DFT results

Crystal & Symmetry & Functional & Theoretical band gap [eV] \\
\hline
cubic TlRhNbLi & F-43m, #216 & HSE12s & 1.2 \\